Calculated properties

crystal	space group	case	method	result
CsRb(N3)2	I422	-	r²SCAN	E_hull 7 meV atom⁻¹; E_coh 3.95 eV per atom; density ρ 3.08 g cm⁻³
AgSnSbS4	Imma	-	r²SCAN	bulk modulus of elasticity 61.3 GPa
SrLa2Ni intermetallic	C2/m	-	r²SCAN	average Bader volume of Sr 43.8 Å³; average Bader volume of La 40.3 Å³; average Bader volume of Ni 26.9 Å³
Ca3Au2Sb (calcium gold antimonide)	P-3m1	121Sb Mössbauer spectroscopy	r²SCAN	Sb Mössbauer isomer shift with respect to InSb 0.84 mm/s; nuclear quadrupole coupling constant of antimony -1.88 mm/s; Sb-site Vzz 4.28 ×10²¹ V/m²; quadrupole asymmetry parameter for antimony 0.00
RbYSnCl6	P312	-	r2SCAN+rVV10	average Bader volume of Rb 29.1 Å³; average Bader volume of Y 14.0 Å³; average Bader volume of Sn 22.4 Å³; average Bader volume of Cl 36.5 Å³
Rb3PaNp2Te6 (rubidium protactinium neptunium telluride)	C2/m	-	r2SCAN+rVV10	5f orbital population per Np atom (occupied states) 4.2; occupied Np 5f band center relative to the Fermi level -1.63 eV; 5s orbital population per Te atom (occupied states) 1.7; occupied Te 5s band center relative to the Fermi level -11.59 eV; 5p orbital population per Te atom (occupied states) 4.7; occupied Te 5p band center relative to the Fermi level -3.26 eV
Gd2CoAl4Ge2 (gadolinium cobalt aluminum germanide)	I4/mmm	-	r²SCAN	average Bader charge of Gd 1.36 e; average Bader charge of Co -4.36 e; average Bader charge of Al 1.43 e; average Bader charge of Ge -2.04 e
RbGeIO6	P312	-	r²SCAN	5p orbital population per I atom (occupied states) 1.5; occupied I 5p band center relative to the valence band maximum -5.55 eV; 2p orbital population per O atom (occupied states) 4.9; occupied O 2p band center relative to the valence band maximum -1.91 eV